Relaxed structures from a DFT study of Al on Ta's site in a stack of amorphous Ta2O5 between TiN(001) electrodes with 5.2 more O per nm²

They can include metastable forms and reference structures, such as a clean host or a free molecule. Learned potentials proposed many of the starting structures, and made any amorphous part.

A periodic cell (AlN65O112Ta39Ti65), relaxed in r2SCAN:
282
Lattice="10.79 0 0 0 10.79 0 -1.1909 1.031 29.9205" pbc="T T T"
Ti 9.654 1.35 0.033
Ti 7.126 2.901 0.041
Ti 0.606 3.788 0.067
Ti 6.349 7.143 0.057
Ti 1.329 10.428 0.077
N 5.073 2.519 0.248
N 2.614 4.214 0.204
N 0.106 5.879 0.244
N 4.236 6.723 0.238
N 8.406 7.512 0.235
N 7.562 0.871 0.293
N 0.966 1.726 0.293
N 9.229 3.342 0.292
N 6.771 5.009 0.264
N 1.792 8.381 0.277
N 5.942 9.215 0.271
N 10.069 10.011 0.303
N 3.418 0.089 0.384
Ti 5.509 0.472 0.38
N 5.507 0.474 2.32
N 9.662 1.303 2.321
Ti 0.95 1.729 2.348
N 7.158 2.956 2.299
Ti 9.232 3.393 2.332
N 0.534 3.799 2.286
Ti 2.619 4.207 2.3
N 4.674 4.626 2.299
Ti 6.753 5.042 2.303
N 8.826 5.447 2.314
Ti 0.112 5.871 2.303
N 2.184 6.28 2.299
Ti 4.24 6.68 2.288
N 6.334 7.101 2.278
Ti 8.418 7.509 2.316
N 10.485 7.932 2.299
Ti 1.792 8.342 2.318
N 3.848 8.769 2.332
N 7.996 9.593 2.314
Ti 10.077 10.001 2.339
N 1.347 10.427 2.312
Ti 7.63 0.883 2.38
N 3.016 2.143 2.365
Ti 5.055 2.603 2.358
Ti 5.917 9.133 2.365
Ti 3.38 10.852 2.386
Ti 5.516 0.464 4.42
Ti 0.52 3.803 4.441
N 2.604 4.208 4.427
Ti 8.823 5.443 4.443
N 0.105 5.862 4.428
N 4.262 6.689 4.437
Ti 6.341 7.103 4.425
N 8.405 7.518 4.446
N 1.767 8.348 4.434
Ti 7.998 9.593 4.448
Ti 1.35 10.418 4.449
N 7.586 0.883 4.479
Ti 9.648 1.306 4.452
N 0.939 1.714 4.452
Ti 3.022 2.139 4.503
N 5.095 2.549 4.463
Ti 7.164 2.968 4.45
N 9.239 3.376 4.453
Ti 4.678 4.622 4.452
N 6.75 5.032 4.46
Ti 2.182 6.274 4.461
Ti 10.473 7.921 4.458
Ti 3.847 8.758 4.469
N 5.924 9.175 4.458
N 10.065 10.013 4.456
N 3.428 10.839 4.474
Ti 2.618 4.209 6.548
Ti 0.072 5.855 6.539
Ti 1.763 8.358 6.532
N 5.517 0.465 6.577
Ti 7.597 0.876 6.589
N 9.649 1.3 6.607
Ti 0.908 1.685 6.553
N 3.022 2.121 6.639
Ti 5.137 2.551 6.584
N 7.171 2.962 6.624
Ti 9.214 3.377 6.586
N 0.522 3.787 6.566
N 4.689 4.61 6.601
Ti 6.757 5.05 6.621
N 8.814 5.451 6.575
N 2.183 6.27 6.59
Ti 4.298 6.664 6.555
N 6.335 7.099 6.579
Ti 8.373 7.507 6.595
N 10.47 7.936 6.589
N 3.847 8.754 6.584
Ti 5.939 9.178 6.578
N 7.995 9.596 6.598
Ti 10.055 10.026 6.562
N 1.349 10.42 6.585
Ti 3.435 10.836 6.561
N 0.965 1.689 8.601
N 5.115 2.511 8.648
N 9.248 3.395 8.608
N 2.6 4.181 8.571
N 0.093 5.864 8.602
N 4.251 6.669 8.64
N 8.39 7.518 8.637
N 1.751 8.324 8.577
N 5.909 9.179 8.588
N 3.43 10.85 8.614
N 7.596 0.883 8.693
Ti 3.009 2.1 8.681
N 6.749 5.048 8.712
Ti 3.818 8.713 8.747
N 10.062 10.031 8.657
Ti 0.523 3.811 8.786
Ti 2.183 6.257 8.79
Ti -0.28 7.946 8.757
Ti 7.224 2.977 8.933
Ti 1.336 10.42 8.93
Ti 5.511 0.452 8.987
Ti 9.697 1.293 9.002
Ti 4.64 4.555 9.003
Ti 7.99 9.598 8.991
Ti 8.837 5.515 9.133
Ti 6.281 7.126 9.073
O 0.549 3.694 10.534
O 3.633 8.849 10.541
O -0.317 7.953 10.583
O 7.508 3.113 10.713
O 4.345 4.205 10.699
O 2.179 6.076 10.654
O 7.739 9.511 10.743
O 1.593 10.421 10.682
O 5.234 11.02 10.713
O 10.012 1.441 10.767
O 6.171 7.435 10.777
O 8.977 5.789 10.872
O 3.16 1.718 11.108
Ta 3.413 10.478 11.456
Ta 0.203 2.534 12.057
Ta 9.838 7.202 12.139
Ta 3.904 3.094 12.331
Ta 6.662 8.82 12.261
Ta 2.144 5.656 12.433
O 5.728 2.749 12.486
Ta 7.518 3.455 12.589
O 1.851 3.612 12.617
O 9.547 3.448 12.698
O 4.733 9.543 12.698
O 8.137 7.721 12.826
O 0.287 5.946 12.868
O -0.072 8.64 13.05
O 0.75 1.059 13.129
O 2.795 7.249 13.065
O 3.88 4.884 13.175
O 6.941 5.117 13.177
O 2.519 9.998 13.198
O 7.111 10.296 13.286
O 5.562 7.548 13.541
O 3.762 1.974 13.962
O 7.775 2.22 13.987
Ta 0.628 10.092 14.018
O 9.545 10.672 14.134
Ta 3.763 8.548 14.155
Ta 5.777 5.875 14.618
Ta 7.937 0.515 14.803
O 1.732 8.484 15.044
O 5.6 4.015 15.242
O 4.254 6.874 15.457
O 4.284 9.719 15.536
O 6.036 1.033 15.614
Ta 4.59 2.435 15.571
O 7.199 6.519 15.592
O 7.315 9.695 15.826
O 0.588 10.501 15.886
O 9.782 8.003 15.96
O 3.127 3.479 16.17
O 8.914 1.09 16.462
O 1.031 5.852 16.459
O 0.661 2.711 16.649
Ta 8.023 8.129 16.63
Ta 0.879 7.665 16.66
Ta 5.409 10.307 17.054
Ta 0.317 1.018 17.237
O 4.279 1.367 17.21
O 5.827 8.389 17.231
Ta 1.868 4.207 17.442
O 7.769 3.32 17.514
O 5.608 5.533 17.472
O 2.596 8.008 17.491
Ta 4.236 6.992 17.619
O 3.112 5.497 18.034
O 8.383 6.559 17.978
Ta 7.265 5.052 18.08
O 8.501 9.038 18.175
O 6.761 11.205 18.156
O 1.795 11.361 18.203
Ta 8.177 1.607 18.31
O 0.099 7.881 18.454
O 4.158 10.109 18.575
O 9.946 1.064 18.764
Al 3.36 1.26 18.767
O 2.535 2.952 18.832
O 0.454 4.334 18.792
O 4.621 7.554 19.294
Ta 9.318 7.911 19.601
O 7.08 4.93 19.851
O 8.1 2.381 20.038
O 4.494 1.359 20.184
Ta 3.475 8.949 20.18
O 7.31 7.993 20.325
Ta 1.145 3.508 20.367
O 9.139 6.38 20.647
O 1.539 1.738 20.922
O 6.989 10.74 20.911
O 2.353 4.707 21.013
O 2.755 7.384 20.956
O 9.445 9.183 20.991
O 2.238 10.154 20.952
O -0.561 3.58 21.253
O 5.324 5.973 21.392
Ta 7.191 6.35 21.416
O 4.686 9.351 21.484
Ta 5.499 0.968 21.701
Ta 8.429 3.16 21.794
Ta 7.736 9.376 21.944
O 6.562 2.402 22.105
Ta 3.518 5.935 22.056
O 7.896 4.83 22.436
Ta 2.016 11.45 22.453
O 7.19 7.683 22.808
O 3.966 1.387 22.873
O 3.98 4.339 23.101
O 1.817 5.974 23.215
O 6.029 10.285 23.211
O 9.064 2.16 23.26
O 4.146 7.312 23.301
O 8.682 10.191 23.35
O 0.406 10.987 23.264
O 1.802 2.427 23.399
Ta 4.546 9.112 23.633
O 2.942 9.963 23.57
Ta 3.351 2.987 24.275
Ta 9.646 11.504 24.357
Ta 1.468 5.916 24.97
O 0.49 7.636 25.01
O 5.208 3.004 25.237
O 2.531 4.317 25.355
O -0.186 5.067 25.463
O 4.87 8.703 25.494
O 0.21 1.44 25.638
O 3.006 1.5 25.685
O 8.287 1.227 25.768
O 7.897 4.269 25.838
O 5.505 5.875 25.934
O 9.559 10.008 25.85
O 2.728 6.988 25.986
Ta 6.106 4.139 26.317
O 1.317 9.873 26.305
O 9.213 7.216 26.383
Ta -0.06 8.589 26.489
Ta 4.429 7.251 26.635
Ta 9.193 5.428 26.677
Ta 1.647 0.936 26.768
Ta 8.779 11.202 27.378
O 0.789 7.62 28.024
O 1.862 2.54 28.051
O 5.86 3.721 28.108
O 3.716 5.864 28.084
O 7.652 6.013 28.05
O 9.345 9.24 28.142
O 7.068 10.707 28.1
O 8.549 2.192 28.198
O -0.644 4.825 28.174
O 5.042 8.167 28.17
O 2.713 10.549 28.181
O -0.095 11.446 28.157
Ti 1.85 3.061 29.717
Ti 7.613 6.381 29.746
Ti 3.49 5.667 29.78
Ti 1 7.391 29.774
Ti 2.683 9.925 29.789
Ti 9.259 8.944 29.908
Ti 6.783 10.651 29.888

A periodic cell (AlN65O112Ta39Ti65), relaxed in r2SCAN:
282
Lattice="10.79 0 0 0 10.79 0 -1.1909 1.031 29.9205" pbc="T T T"
Ti 9.643 1.349 0.043
Ti 10.436 7.909 0.011
Ti 7.114 2.903 0.074
Ti 0.595 3.788 0.083
Ti 6.34 7.141 0.089
Ti 1.317 10.427 0.089
N 2.604 4.211 0.216
N 8.396 7.51 0.249
N 7.551 0.869 0.306
N 0.955 1.724 0.302
N 5.059 2.519 0.262
N 9.22 3.341 0.305
N 6.759 5.007 0.282
N 0.091 5.877 0.254
N 4.223 6.722 0.256
N 1.783 8.383 0.29
N 5.93 9.216 0.286
N 10.058 10.013 0.312
N 3.408 0.087 0.393
Ti 5.498 0.472 0.395
N 5.498 0.473 2.334
N 9.652 1.301 2.332
N 7.149 2.954 2.31
Ti 9.225 3.39 2.345
N 0.525 3.797 2.297
Ti 2.608 4.204 2.316
N 4.664 4.625 2.309
Ti 6.744 5.04 2.321
N 8.817 5.444 2.325
Ti 0.102 5.869 2.316
N 2.174 6.278 2.31
Ti 4.228 6.679 2.304
N 6.324 7.1 2.293
Ti 8.41 7.509 2.331
N 10.476 7.931 2.307
Ti 1.783 8.342 2.331
N 3.839 8.769 2.345
N 7.987 9.592 2.325
N 1.337 10.426 2.321
Ti 7.622 0.881 2.393
Ti 0.942 1.726 2.36
N 3.006 2.14 2.374
Ti 5.042 2.6 2.373
Ti 5.906 9.133 2.379
Ti 10.068 10.002 2.351
Ti 3.371 10.85 2.398
Ti 5.508 0.463 4.434
N 2.597 4.204 4.441
N 0.098 5.86 4.438
N 4.254 6.687 4.449
Ti 6.333 7.102 4.436
N 1.759 8.346 4.445
N 7.578 0.881 4.493
Ti 9.641 1.304 4.465
N 0.932 1.711 4.466
Ti 3.014 2.134 4.507
N 5.086 2.546 4.479
Ti 7.156 2.964 4.46
N 9.231 3.373 4.464
Ti 0.514 3.799 4.452
Ti 4.669 4.618 4.464
N 6.742 5.029 4.473
Ti 8.816 5.44 4.453
Ti 2.174 6.272 4.472
N 8.398 7.516 4.458
Ti 10.466 7.92 4.466
Ti 3.84 8.757 4.483
N 5.916 9.174 4.473
Ti 7.99 9.593 4.458
N 10.057 10.011 4.468
Ti 1.344 10.417 4.461
N 3.421 10.838 4.488
Ti 0.065 5.853 6.547
Ti 1.757 8.359 6.54
N 5.512 0.462 6.593
Ti 7.59 0.873 6.604
N 9.643 1.297 6.62
Ti 0.913 1.681 6.569
Ti 5.124 2.548 6.603
N 7.164 2.959 6.633
Ti 9.208 3.373 6.598
N 0.516 3.782 6.576
Ti 2.614 4.192 6.564
N 4.683 4.606 6.614
Ti 6.754 5.049 6.631
N 8.808 5.449 6.581
N 2.177 6.266 6.598
Ti 4.293 6.658 6.563
N 6.329 7.097 6.59
Ti 8.367 7.505 6.606
N 10.464 7.934 6.595
N 3.842 8.753 6.594
Ti 5.938 9.174 6.592
N 7.989 9.593 6.607
Ti 10.045 10.024 6.575
N 1.344 10.417 6.598
Ti 3.43 10.846 6.579
N 3.018 2.117 6.659
N 0.962 1.684 8.617
N 9.241 3.391 8.613
N 2.593 4.172 8.582
N 0.086 5.861 8.605
N 4.249 6.667 8.65
N 1.747 8.32 8.58
N 5.908 9.171 8.608
N 3.428 10.845 8.623
N 7.593 0.882 8.715
N 5.114 2.509 8.66
N 6.744 5.054 8.717
N 8.386 7.513 8.65
Ti 3.817 8.707 8.747
N 10.057 10.028 8.669
Ti 3.006 2.088 8.774
Ti 0.518 3.807 8.787
Ti 2.174 6.256 8.792
Ti -0.283 7.944 8.767
Ti 1.33 10.416 8.938
Ti 5.517 0.453 8.995
Ti 9.686 1.289 9.012
Ti 7.221 2.987 8.955
Ti 4.636 4.559 9
Ti 7.986 9.584 9.032
Ti 6.277 7.12 9.091
Ti 8.84 5.517 9.158
O 0.519 3.704 10.534
O 3.621 8.84 10.54
O 2.161 6.055 10.644
O -0.298 7.945 10.581
O 7.502 3.179 10.722
O 4.346 4.219 10.698
O 1.605 10.425 10.689
O 5.232 11.041 10.722
O 9.986 1.447 10.776
O 6.183 7.405 10.811
O 7.753 9.461 10.774
O 8.998 5.8 10.889
O 3.158 1.742 11.006
Ta 3.429 10.466 11.447
Ta 0.179 2.553 12.058
Ta 9.893 7.206 12.165
Ta 3.904 3.08 12.311
Ta 6.689 8.724 12.316
Ta 2.164 5.639 12.427
O 5.73 2.75 12.479
Ta 7.506 3.489 12.612
O 1.847 3.587 12.59
O 4.778 9.442 12.648
O 9.548 3.504 12.697
O 0.325 5.946 12.908
O 8.204 7.676 12.884
O 2.851 7.237 12.996
O -0.011 8.657 13.02
O 0.757 1.067 13.112
O 3.857 4.832 13.184
O 2.581 10.017 13.19
O 6.917 5.113 13.278
O 7.139 10.256 13.29
O 5.672 7.51 13.67
O 3.736 1.881 13.884
O 7.84 2.186 13.92
Ta 0.678 10.115 14.01
Ta 3.821 8.497 14.135
O 9.589 10.631 14.16
Ta 5.784 5.786 14.818
Ta 7.956 11.287 14.759
O 1.775 8.482 14.995
O 5.613 3.88 15.164
O 4.189 6.839 15.398
Ta 4.55 2.3 15.521
O 4.413 9.628 15.505
O 6.134 1.085 15.576
O 7.378 6.356 15.693
O 7.329 9.727 15.848
O 9.851 7.997 15.9
O 0.687 10.565 15.868
O 3.168 3.453 16.173
O 8.955 1.118 16.449
O 1.11 5.808 16.361
Ta 0.92 7.618 16.56
Ta 8.065 8.153 16.597
O 0.678 2.739 16.708
O 4.188 1.129 17.003
O 5.533 5.521 17.063
Ta 5.416 10.352 17.051
Ta 0.311 1.04 17.242
O 5.943 8.247 17.179
O 7.816 3.425 17.428
Ta 1.952 4.226 17.428
O 2.643 8.009 17.409
Ta 4.273 7.059 17.581
Ta 7.258 5.184 17.754
O 8.505 6.601 17.936
O 3.191 5.501 18.009
O 8.633 9.06 18.106
O 6.787 11.261 18.15
Ta 8.173 1.695 18.235
O 1.732 11.37 18.292
O 0.202 7.803 18.384
O 4.343 9.905 18.567
O 9.911 1.161 18.772
O 0.495 4.529 18.779
O 2.47 3.005 18.905
O 4.639 7.466 19.32
Al 2.812 1.248 19.55
O 6.894 5.2 19.51
Ta 9.418 7.819 19.476
O 8.023 2.494 19.983
O 7.411 8.014 20.189
Ta 3.657 8.965 20.213
O 4.483 1.306 20.286
Ta 1.106 3.706 20.342
O 9.169 6.308 20.53
O 2.485 10.439 20.751
O 1.678 1.879 20.887
O 9.621 9.113 20.897
O 2.301 4.889 21.019
O 2.783 7.535 21.051
O 7.059 10.725 21.061
Ta 7.181 6.353 21.228
O -0.56 3.53 21.255
O 5.319 5.989 21.415
O 4.813 9.358 21.567
Ta 5.508 0.928 21.809
Ta 8.404 3.109 21.759
Ta 7.973 9.303 21.829
Ta 3.534 6.018 22.116
O 6.563 2.381 22.155
O 7.845 4.806 22.227
Ta 2.003 11.539 22.502
O 7.324 7.663 22.656
O 3.931 1.49 22.918
O 3.927 4.381 23.114
O 1.816 6.048 23.25
O 0.359 11.025 23.172
O 9.039 2.137 23.27
O 1.743 2.444 23.42
O 4.201 7.348 23.363
O 8.691 10.133 23.353
O 5.823 10.471 23.443
O 2.849 10.004 23.494
Ta 4.476 9.189 23.733
Ta 3.342 3.013 24.293
Ta 9.612 11.497 24.37
Ta 1.415 5.93 24.99
O 0.435 7.645 25.024
O 5.155 3.07 25.272
O 2.471 4.32 25.358
O -0.243 5.068 25.452
O 0.205 1.406 25.608
O 4.709 8.778 25.586
O 2.98 1.508 25.685
O 8.277 1.225 25.774
O 7.853 4.28 25.851
O 9.533 10.002 25.87
O 5.484 5.94 25.957
O 2.66 6.971 26.032
O 1.303 9.865 26.309
Ta 6.071 4.197 26.356
O 9.192 7.213 26.43
Ta -0.086 8.592 26.519
Ta 9.164 5.424 26.701
Ta 4.361 7.257 26.69
Ta 1.631 0.927 26.778
Ta 8.761 11.198 27.398
O 0.774 7.625 28.047
O 1.847 2.533 28.057
O 5.838 3.733 28.131
O 3.695 5.867 28.107
O 7.614 5.993 28.062
O 7.052 10.705 28.115
O 8.532 2.192 28.206
O -0.657 4.822 28.183
O 5.029 8.165 28.2
O 9.331 9.246 28.161
O 2.697 10.548 28.186
O -0.108 11.45 28.157
Ti 1.837 3.058 29.726
Ti 3.474 5.662 29.814
Ti 7.598 6.377 29.761
Ti 0.989 7.392 29.796
Ti 2.672 9.926 29.8
Ti 6.77 10.651 29.907

A periodic cell (AlN65O112Ta39Ti65), relaxed in r2SCAN:
282
Lattice="10.79 0 0 0 10.79 0 -1.1909 1.031 29.9205" pbc="T T T"
Ti 9.652 1.346 0.039
Ti 10.448 7.908 -0.001
Ti 7.123 2.898 0.053
Ti 0.605 3.785 0.078
Ti 6.346 7.139 0.066
Ti 1.326 10.424 0.084
N 2.612 4.21 0.214
N 4.233 6.72 0.249
N 8.403 7.509 0.244
N 7.559 0.867 0.302
N 0.964 1.722 0.301
N 5.07 2.516 0.257
N 9.227 3.338 0.301
N 6.768 5.005 0.273
N 0.103 5.875 0.253
N 1.79 8.378 0.288
N 5.94 9.212 0.281
N 10.067 10.008 0.311
N 3.415 0.086 0.393
Ti 5.507 0.469 0.391
N 5.504 0.472 2.33
N 9.659 1.3 2.33
N 7.155 2.953 2.307
Ti 9.229 3.39 2.341
N 0.531 3.796 2.296
Ti 2.616 4.203 2.311
N 4.67 4.624 2.308
Ti 6.75 5.04 2.313
N 8.823 5.444 2.322
Ti 0.109 5.869 2.313
N 2.181 6.277 2.31
Ti 4.237 6.677 2.3
N 6.331 7.099 2.288
Ti 8.415 7.507 2.325
N 10.482 7.93 2.308
Ti 1.789 8.341 2.329
N 3.845 8.767 2.343
N 7.993 9.591 2.324
Ti 10.074 9.999 2.349
N 1.344 10.425 2.321
Ti 7.627 0.88 2.389
Ti 0.948 1.725 2.357
N 3.013 2.14 2.375
Ti 5.05 2.6 2.369
Ti 5.914 9.13 2.375
Ti 3.377 10.851 2.396
Ti 5.512 0.463 4.431
N 2.6 4.205 4.439
N 0.101 5.86 4.437
N 4.258 6.687 4.447
Ti 6.337 7.102 4.434
N 1.763 8.347 4.444
N 7.582 0.882 4.49
Ti 9.644 1.305 4.463
N 0.935 1.712 4.464
Ti 3.018 2.136 4.51
N 5.09 2.547 4.475
Ti 7.159 2.966 4.458
N 9.234 3.375 4.462
Ti 0.516 3.801 4.451
Ti 4.674 4.62 4.463
N 6.745 5.03 4.469
Ti 8.818 5.441 4.451
Ti 2.179 6.272 4.471
N 8.402 7.516 4.456
Ti 10.47 7.92 4.467
Ti 3.843 8.757 4.481
N 5.92 9.174 4.469
Ti 7.994 9.593 4.457
N 10.061 10.012 4.466
Ti 1.347 10.417 4.46
N 3.424 10.839 4.486
Ti 0.066 5.856 6.548
Ti 1.758 8.359 6.541
N 5.513 0.465 6.591
Ti 7.591 0.876 6.601
N 9.644 1.3 6.618
Ti 0.91 1.684 6.566
Ti 5.129 2.55 6.599
N 7.165 2.962 6.631
Ti 9.207 3.376 6.596
N 0.517 3.785 6.575
Ti 2.614 4.2 6.561
N 4.684 4.609 6.613
Ti 6.755 5.051 6.629
N 8.809 5.451 6.582
N 2.178 6.269 6.6
Ti 4.294 6.662 6.562
N 6.33 7.099 6.589
Ti 8.368 7.507 6.604
N 10.465 7.936 6.598
N 3.843 8.754 6.594
Ti 5.938 9.177 6.589
N 7.99 9.596 6.608
Ti 10.048 10.025 6.573
N 1.345 10.419 6.598
Ti 3.431 10.843 6.576
N 3.018 2.12 6.655
N 0.96 1.69 8.615
N 9.237 3.395 8.613
N 2.591 4.178 8.583
N 0.085 5.865 8.609
N 8.384 7.517 8.65
N 1.746 8.323 8.584
N 5.906 9.177 8.603
N 3.426 10.849 8.626
N 7.591 0.886 8.711
Ti 3.003 2.096 8.736
N 5.113 2.512 8.658
N 6.744 5.056 8.718
N 4.248 6.67 8.65
Ti 3.814 8.712 8.748
N 10.056 10.031 8.667
Ti 0.515 3.812 8.788
Ti 2.175 6.258 8.796
Ti -0.284 7.946 8.766
Ti 1.328 10.42 8.936
Ti 5.512 0.456 8.995
Ti 9.685 1.293 9.007
Ti 7.22 2.987 8.958
Ti 4.637 4.562 9
Ti 7.985 9.592 9.016
Ti 6.274 7.127 9.09
Ti 8.832 5.521 9.151
O 0.504 3.712 10.536
O 3.622 8.847 10.544
O -0.309 7.954 10.59
O 7.493 3.175 10.729
O 4.347 4.22 10.697
O 2.166 6.071 10.658
O 1.592 10.425 10.689
O 5.228 11.034 10.723
O 9.983 1.45 10.773
O 6.166 7.427 10.805
O 7.738 9.49 10.764
O 8.974 5.805 10.889
O 3.152 1.738 11.045
Ta 3.416 10.476 11.447
Ta 0.165 2.555 12.057
Ta 9.852 7.209 12.154
Ta 3.88 3.102 12.312
Ta 6.664 8.778 12.29
Ta 2.138 5.663 12.441
O 5.711 2.77 12.484
Ta 7.482 3.504 12.617
O 1.826 3.606 12.593
O 9.52 3.481 12.707
O 4.741 9.492 12.679
O 0.285 5.95 12.898
O 8.161 7.715 12.86
O 2.803 7.263 13.049
O 0.746 1.074 13.113
O -0.047 8.648 13.053
O 3.831 4.864 13.174
O 2.536 10.02 13.196
O 6.904 5.144 13.262
O 7.105 10.294 13.284
O 5.611 7.543 13.641
O 3.74 1.948 13.923
O 7.772 2.234 13.976
Ta 0.647 10.117 14.003
O 9.552 10.679 14.115
Ta 3.774 8.541 14.158
Ta 7.943 0.524 14.762
Ta 5.811 5.885 14.79
O 1.764 8.499 15.06
O 5.624 3.947 15.176
O 4.204 6.911 15.449
Ta 4.584 2.408 15.529
O 4.306 9.733 15.53
O 6.047 1.036 15.595
O 7.363 6.522 15.592
O 7.336 9.73 15.833
O 9.849 8.053 15.949
O 0.612 10.55 15.858
O 3.156 3.493 16.153
O 8.931 1.119 16.439
O 1.086 5.862 16.466
O 0.701 2.732 16.64
Ta 8.089 8.181 16.619
Ta 0.91 7.671 16.659
Ta 5.435 10.315 17.033
O 5.609 5.593 17.096
Ta 0.321 1.048 17.224
O 4.28 1.354 17.184
O 5.866 8.391 17.208
O 7.811 3.395 17.443
Ta 1.922 4.206 17.451
O 2.618 8.044 17.53
Ta 4.236 7.025 17.608
Ta 7.26 5.141 17.873
O 8.434 6.604 17.948
O 3.191 5.493 18.047
O 6.78 11.249 18.134
O 8.566 9.072 18.17
O 1.789 11.368 18.196
Ta 8.18 1.672 18.255
O 0.131 7.866 18.455
O 4.178 10.103 18.558
O 9.941 1.149 18.753
Al 3.375 1.238 18.752
O 2.576 2.946 18.82
O 0.491 4.329 18.783
O 4.678 7.544 19.281
O 6.899 5.083 19.608
Ta 9.34 7.887 19.588
O 8.048 2.464 19.985
O 4.511 1.325 20.172
Ta 3.482 8.938 20.153
O 7.33 7.997 20.272
Ta 1.146 3.474 20.358
O 9.113 6.316 20.562
O 1.585 1.707 20.892
O 2.78 7.359 20.92
O 2.229 10.114 20.926
O 7.032 10.705 20.914
O 2.331 4.684 21.023
O 9.482 9.113 21.02
O -0.553 3.503 21.241
Ta 7.157 6.336 21.306
O 5.299 5.938 21.372
O 4.682 9.373 21.463
Ta 5.503 0.899 21.685
Ta 8.423 3.095 21.775
Ta 3.504 5.914 22.049
Ta 7.768 9.338 21.953
O 6.583 2.32 22.115
O 7.851 4.778 22.284
Ta 2.023 11.42 22.439
O 7.206 7.621 22.741
O 3.984 1.342 22.867
O 3.978 4.316 23.092
O 1.814 5.973 23.215
O 6.049 10.217 23.21
O 0.405 10.977 23.242
O 9.069 2.138 23.28
O 4.156 7.296 23.28
O 1.818 2.394 23.378
O 8.695 10.158 23.363
Ta 4.538 9.088 23.634
O 2.927 9.931 23.552
Ta 3.36 2.961 24.265
Ta 9.657 11.486 24.364
Ta 1.461 5.895 24.97
O 0.492 7.62 25.021
O 5.208 2.995 25.24
O 2.521 4.288 25.335
O -0.194 5.055 25.467
O 4.842 8.684 25.495
O 0.223 1.423 25.632
O 3.013 1.482 25.685
O 8.296 1.213 25.776
O 7.893 4.264 25.845
O 5.502 5.866 25.947
O 9.564 9.995 25.863
O 2.724 6.952 25.99
Ta 6.103 4.128 26.326
O 1.323 9.86 26.312
O 9.216 7.207 26.394
Ta -0.055 8.577 26.5
Ta 9.19 5.42 26.69
Ta 4.419 7.234 26.651
Ta 1.655 0.924 26.773
Ta 8.781 11.191 27.389
O 0.793 7.613 28.036
O 1.866 2.531 28.055
O 5.856 3.714 28.116
O 3.711 5.858 28.098
O 7.652 6.007 28.059
O 7.067 10.7 28.109
O 8.547 2.184 28.205
O -0.643 4.818 28.183
O 5.036 8.162 28.177
O 9.346 9.232 28.153
O 2.713 10.542 28.19
O -0.093 11.441 28.162
Ti 1.848 3.055 29.721
Ti 3.486 5.661 29.796
Ti 7.61 6.377 29.756
Ti 0.999 7.387 29.788
Ti 2.681 9.921 29.8
Ti 6.78 10.647 29.897
